Formula, Space group, Case, Functional, Remark, Result
cubic BN, F-43m, "beryllium–beryllium defect pair (BeB–BeB), charge -1, spin 1/2, about C2v symmetry, nucleus: N with 3 B at 1.53 to 1.55 Å and 1 Be at 1.68 Å, 2.6 Å from the atom with the most spin, mean of 2 alike", r²SCAN on HSE06 geometries, -, CQ(¹⁴N) -1.25 MHz; local spin population from Voronoi analysis 0.102 electrons
wurtzite AlN, -, "beryllium–vacancy defect pair (BeAl–VN), charge -1, spin 1/2, about Cs symmetry, nucleus: N with 4 Al at 1.87 to 1.92 Å, 3.66 Å from the atom with the most spin, mean of 2 alike", r²SCAN on HSE06 geometries, "the sign means little, as η is near 1", CQ(¹⁴N) -0.24 MHz
β-Si3N4, P63/m, "interstitial Rh, charge +2, spin 1/2, about Ci symmetry, nucleus: N with 3 Si at 1.75 to 1.76 Å and 1 Rh at 2.49 Å, 2.49 Å from the atom with the most spin, mean of 2 alike", r²SCAN on HSE06 geometries, -, CQ(¹⁴N) -1.22 MHz; local spin population from Voronoi analysis 0.103 electrons
hexagonal GaN, -, "cadmium–sulfur defect pair (CdGa–SN), charge +1, spin 1/2, about C1 symmetry, nucleus: N with 3 Ga at 1.94 to 1.95 Å and 1 Cd at 2.21 Å, with the most spin", r²SCAN on HSE06 geometries, -, CQ(¹⁴N) 1.45 MHz; local spin population from Voronoi analysis 0.279 electrons
monoclinic ZrO2, P2_1/c, "nitrogen–nitrogen defect pair (NO–NO), charge +1, spin 1/2, on the O site with 3 Zr at a mean 2.09 Å and the O site with 3 Zr at a mean 2.09 Å, about C1 symmetry, nucleus: N with 1 N at 1.35 Å and 3 Zr at 2.21 to 2.22 Å, part of the defect, 1.35 Å from the atom with the most spin", PBEsol on HSE06 geometries, "the sign means little, as η is near 1", CQ(¹⁴N) 2.82 MHz